First-principles data

La3CuO6 [P2/m], partner: Au(111); a learned potential, on a structure that it relaxed and DFT didn't; W_ad on Au(111) (MLIP energies and geometry, not DFT-relaxed) 1.04 J m⁻²